Simulation summary

HgLi2Se4Si [Aem2, #39]; HSE; calculated VBM–CBM gap 2.7 eV
PtN2 [Pa-3]; rev-vdW-DF2; calculated VBM–CBM gap 1.8 eV
ordered InSe0.5S0.5 [P-3m1, #164]; DFT-LDA; calculated VBM–CBM gap 0.5 eV
Cr8Al [I4/mmm], +1% uniaxial strain along [001]; WC; calculated VBM–CBM gap 0.0 eV
Sr3CaMg4O8 [Pm]; HSE; calculated VBM–CBM gap 4.7 eV
ordered Mg0.25Hg0.75Se [R3m, #160]; r2SCAN0; calculated VBM–CBM gap 1.2 eV
Pd3Sn7 [Im-3m]; TM; calculated VBM–CBM gap 0.0 eV
Sc3TaCo4 [P4/mmm], +1% biaxial strain in the (001) plane; OFR2; calculated VBM–CBM gap 0.0 eV